First-principles data

Formula & Symmetry & System & Method & Remark & Result \\
\hline
triclinic Sr$_{2}$Ni$_{2}$Sb$_{2}$N & P$\bar{1}$ & - & PBEsol+DMFT & - & largest paramagnetic-state d-shell local moment at long times 0.104 Bohr magnetons; largest unscreened (instantaneous) d-shell local moment 1.052 Bohr magnetons; m*/m$_{band}$ 1.262 \\
Ba2CoN2 & C2/m & - & PBEsol+DMFT & - & largest paramagnetic-state d-shell local moment at long times 0.906 Bohr magnetons; largest unscreened (instantaneous) d-shell local moment 1.637 Bohr magnetons; m*/m$_{band}$ 2.683 \\
rock-salt CrN & Fm-3m & Na substituting for Cr, 1 in 16 & PBEsol+DMFT & not the ground state & largest paramagnetic-state d-shell local moment at long times 2.505 Bohr magnetons; largest unscreened (instantaneous) d-shell local moment 2.813 Bohr magnetons \\
tetragonal ScMnGe & P4/nmm & - & PBEsol+DMFT & - & largest paramagnetic-state d-shell local moment at long times 2.298 Bohr magnetons; largest unscreened (instantaneous) d-shell local moment 2.832 Bohr magnetons \\
tetragonal FeGa$_{3}$ & P4$_{2}$/mnm & lead replacing gallium (2-fold site), 8.33% Pb substitution & PBEsol+DMFT & - & largest paramagnetic-state d-shell local moment at long times 0.311 Bohr magnetons; largest unscreened (instantaneous) d-shell local moment 1.677 Bohr magnetons \\
monoclinic YTiSi$_{2}$O$_{7}$ & C2 & hydrogen replacing oxygen (site 2 of 4), 7.14% H substitution & PBEsol+DMFT & - & largest paramagnetic-state d-shell local moment at long times 1.888 Bohr magnetons; largest unscreened (instantaneous) d-shell local moment 2.041 Bohr magnetons \\
monoclinic Ti$_{2}$V$_{3}$Si$_{4}$ & P2$_{1}$/c & - & PBEsol+DMFT & - & largest paramagnetic-state d-shell local moment at long times 0.193 Bohr magnetons; largest unscreened (instantaneous) d-shell local moment 1.857 Bohr magnetons; m*/m$_{band}$ 1.207 \\
V3Ir4Al8 & Pm-3m & - & PBEsol+DMFT & - & largest paramagnetic-state d-shell local moment at long times 2.377 Bohr magnetons; largest unscreened (instantaneous) d-shell local moment 2.812 Bohr magnetons \\
orthorhombic V$_{4}$NiGa & Cmmm & - & PBEsol+DMFT & - & largest paramagnetic-state d-shell local moment at long times 0.228 Bohr magnetons; largest unscreened (instantaneous) d-shell local moment 1.882 Bohr magnetons; m*/m$_{band}$ 1.287 \\
triclinic AsNbO$_{4}$ & P$\bar{1}$ & neutral niobium self-interstitial, 36 atoms per supercell & PBEsol+DMFT & - & largest paramagnetic-state d-shell local moment at long times 0.865 Bohr magnetons; largest unscreened (instantaneous) d-shell local moment 1.635 Bohr magnetons \\
CoPt$_{3}$ & - & slab model of the (111) surface, ca. 11 Å thick, outermost cobalt exchanged for titanium & PBEsol+DMFT & - & largest paramagnetic-state d-shell local moment at long times 1.641 Bohr magnetons; largest unscreened (instantaneous) d-shell local moment 1.928 Bohr magnetons; m*/m$_{band}$ 2.337 \\
cubic CrIrAl$_{2}$(110) surface & Fm$\bar{3}$m & 8.5 Å thin film & PBEsol+DMFT & - & largest paramagnetic-state d-shell local moment at long times 3.843 Bohr magnetons; largest unscreened (instantaneous) d-shell local moment 4.006 Bohr magnetons \\
monoclinic VB$_{2}$F$_{8}$ & C2/m & - & PBEsol+DMFT & - & largest paramagnetic-state d-shell local moment at long times 2.988 Bohr magnetons; largest unscreened (instantaneous) d-shell local moment 3.000 Bohr magnetons \\
Ag2Cu2TeO6 & - & (010) film, about 9 Å thick (on the ordered crystal's own axes), with Co for the outermost Cu & PBEsol+DMFT & - & largest paramagnetic-state d-shell local moment at long times 2.861 Bohr magnetons; largest unscreened (instantaneous) d-shell local moment 2.890 Bohr magnetons \\
orthorhombic Mn$_{5}$B$_{3}$ & Fmmm & - & PBEsol+DMFT & - & largest paramagnetic-state d-shell local moment at long times 1.126 Bohr magnetons; largest unscreened (instantaneous) d-shell local moment 2.242 Bohr magnetons \\
orthorhombic Ca$_{3}$CrN$_{3}$(001) surface & Cmcm & 12.5 Å thin film & PBEsol+DMFT & - & largest paramagnetic-state d-shell local moment at long times 1.642 Bohr magnetons; largest unscreened (instantaneous) d-shell local moment 2.241 Bohr magnetons \\
tetragonal Ca$_{2}$MnPd$_{7}$P$_{3}$ & I$\bar{4}$m2 & neutral phosphorus self-interstitial, 26 atoms per supercell & PBEsol+DMFT & - & largest paramagnetic-state d-shell local moment at long times 4.161 Bohr magnetons; largest unscreened (instantaneous) d-shell local moment 4.227 Bohr magnetons \\
rhombohedral Ca$_{2}$Rh$_{3}$Zn & R$\bar{3}$m & neutral calcium-on-zinc antisite, 24 atoms per supercell & PBEsol+DMFT & - & largest paramagnetic-state d-shell local moment at long times 0.093 Bohr magnetons; largest unscreened (instantaneous) d-shell local moment 1.074 Bohr magnetons \\
cubic FeRhCoGa(110) surface & F$\bar{4}$3m & 4.1 Å thin film & PBEsol+DMFT & - & largest paramagnetic-state d-shell local moment at long times 2.801 Bohr magnetons; largest unscreened (instantaneous) d-shell local moment 2.949 Bohr magnetons \\
orthorhombic CoNi$_{2}$(001) surface & Immm & 11.0 Å thin film & PBEsol+DMFT & - & largest paramagnetic-state d-shell local moment at long times 1.173 Bohr magnetons; largest unscreened (instantaneous) d-shell local moment 1.710 Bohr magnetons; m*/m$_{band}$ 2.746 \\
monoclinic Ta$_{4}$NbMo$_{2}$C$_{7}$ & Cm & tungsten replacing molybdenum (site 1 of 2), 1/6 substitution & PBEsol+DMFT & - & largest paramagnetic-state d-shell local moment at long times 0.140 Bohr magnetons; largest unscreened (instantaneous) d-shell local moment 1.736 Bohr magnetons \\
orthorhombic TaNiP(100) surface & Pnma & 9.1 Å thin film & PBEsol+DMFT & - & largest paramagnetic-state d-shell local moment at long times 0.066 Bohr magnetons; largest unscreened (instantaneous) d-shell local moment 0.999 Bohr magnetons; m*/m$_{band}$ 1.103 \\
VSnS2Se2 & Cm & N substituting for Se (next to 1 Sn and 2 V), 1 in 12 & PBEsol+DMFT & - & largest paramagnetic-state d-shell local moment at long times 0.991 Bohr magnetons; largest unscreened (instantaneous) d-shell local moment 2.007 Bohr magnetons \\
cubic V$_{6}$GeSb & Pm$\bar{3}$ & neutral antimony-on-germanium antisite, 32 atoms per supercell & PBEsol+DMFT & - & largest paramagnetic-state d-shell local moment at long times 0.246 Bohr magnetons; largest unscreened (instantaneous) d-shell local moment 1.903 Bohr magnetons \\
HfFe6Ga6 & Immm & neutral Hf-on-Ga antisite (site 1 of 3), 26-atom cell & PBEsol+DMFT & - & largest paramagnetic-state d-shell local moment at long times 1.654 Bohr magnetons; largest unscreened (instantaneous) d-shell local moment 2.254 Bohr magnetons \\
orthorhombic NiVO$_{4}$ & Imma & tungsten replacing vanadium, 1/6 substitution & PBEsol+DMFT & - & largest paramagnetic-state d-shell local moment at long times 1.466 Bohr magnetons; largest unscreened (instantaneous) d-shell local moment 1.650 Bohr magnetons \\
trigonal Hf$_{2}$VN$_{3}$ & P$\bar{3}$m1 & neutral hafnium-on-vanadium antisite, 24 atoms per supercell & PBEsol+DMFT & - & largest paramagnetic-state d-shell local moment at long times 1.385 Bohr magnetons; largest unscreened (instantaneous) d-shell local moment 2.136 Bohr magnetons \\
tetragonal MnFe$_{2}$Al & I4/mmm & - & PBEsol+DMFT & - & largest paramagnetic-state d-shell local moment at long times 2.322 Bohr magnetons; largest unscreened (instantaneous) d-shell local moment 2.785 Bohr magnetons \\
monoclinic Y$_{2}$NiF$_{8}$ & C2/m & - & PBEsol+DMFT & - & largest paramagnetic-state d-shell local moment at long times 1.928 Bohr magnetons; largest unscreened (instantaneous) d-shell local moment 1.946 Bohr magnetons \\
trigonal SrRh$_{2}$O$_{6}$ & P$\bar{3}$1m & neutral oxygen-site vacancy, 27 atoms per supercell & PBEsol+DMFT & - & largest paramagnetic-state d-shell local moment at long times 0.498 Bohr magnetons; largest unscreened (instantaneous) d-shell local moment 1.579 Bohr magnetons \\
cubic CrIrGa$_{2}$ & Fm$\bar{3}$m & germanium replacing gallium, 1/16 substitution & PBEsol+DMFT & - & largest paramagnetic-state d-shell local moment at long times 3.182 Bohr magnetons; largest unscreened (instantaneous) d-shell local moment 3.482 Bohr magnetons \\
Sr2NiZn2P3 & P63/mmc & Zr substituting for Sr, 1 in 12 & PBEsol+DMFT & - & largest paramagnetic-state d-shell local moment at long times 0.169 Bohr magnetons; largest unscreened (instantaneous) d-shell local moment 0.962 Bohr magnetons \\